{"compound": "the gas-phase protolysis TiCl4 + (CH3)3CNH2 → Ti((CH3)3CNH)Cl3 + HCl", "method": "ωB97X-D3(BJ)", "singlet TS entropy relative to isolated reactants (T = 298 K, p = 1 bar) [J/(mol K)]": -163.6, "ZPE contribution to ΔH‡ relative to the separated reactants on the singlet surface [kJ/mol]": -12.1}
{"compound": "wurtzite CdSe", "space_group": "P63mc", "system": "O on Se's site", "method": "r²SCAN+rVV10", "QTAIM charge of the O atom with the defect in the 0 charge state [e]": -1.20}
{"compound": "Sc-doped wurtzite AlN with Sc on 33.3% of cation sites", "system": "(0001) film at +3% biaxial strain, one quasi-random Al32Sc16N48 cell, uniform polarization reversal through the layered hexagonal structure", "method": "HSE06 on r²SCAN+rVV10 geometries", "computed band gap (at the transition state) [eV]": 2.59}
{"compound": "gaseous AlMe(OAc)", "system": "name: (acetato)(methyl)aluminium", "method": "ωB97M-V//ωB97X-D3(BJ)", "energy of the optimised cation relative to the vertically ionised molecule [eV]": -1.11, "energy change of the anion on relaxation from the neutral geometry [eV]": -0.43}
{"compound": "SiH3Cl adsorbed on amorphous HfO2 with 6.7 OH per nm²", "system": "coverage 0.84 per nm², reacted: split into SiH3 (on O) and Cl (on Hf), 1 Si-Cl bond opened", "method": "r²SCAN+rVV10", "remark": "not checked against measurements; one small patch, and a learned potential made the glass; other products may be lower", "reactive adsorption energy relative to the gas-phase molecule (negative = exothermic) [eV]": -1.58}
{"compound": "alpha-quartz silicon(IV) oxide", "system": "(Ga_Si + H_i) complex, charge -1, spin 1/2, about C1 symmetry, nucleus: H with 1 O at 0.98 Å, part of the defect, 2.51 Å from the atom with the most spin", "method": "hybrid DFT (HSE06)", "remark": "this charge is never the stable one", "¹H isotropic hyperfine coupling constant [MHz]": 0.04, "axial component b of the ¹H hyperfine tensor (with A∥ = a + 2b) [MHz]": 1.80, "N↑ − N↓ in the atom's Voronoi cell [electrons]": 0.002}
{"compound": "interfacial Ti in the Mo(110)/Ta-TaN(0001) coincidence interface (Ta-terminated TaN, WC structure type)", "system": "one solute atom per 1.05 nm², matched at 15:14 surface cells, rotated by 0.4°, TaN strained by 1.4% and -0.7%", "method": "DFT-PBEsol", "remark": "the same calculation in r2SCAN missed its lab check; an idealized interface, with no sites tried inside the TaN", "effect of solute on work of separation, per solute atom, Rice-Wang (positive = cohesion-enhancing, negative = embrittling), TaN-side fracture surface carrying the solute [eV]": 0.96}
{"compound": "wurtzite GaN", "space_group": "P63mc", "system": "interstitial O, in the lowest form on its migration path", "method": "DFT-PBEsol", "remark": "a rival form or path lies close; not checked against measurements", "Ω_rel at q = 0 [Å3]": 10.5}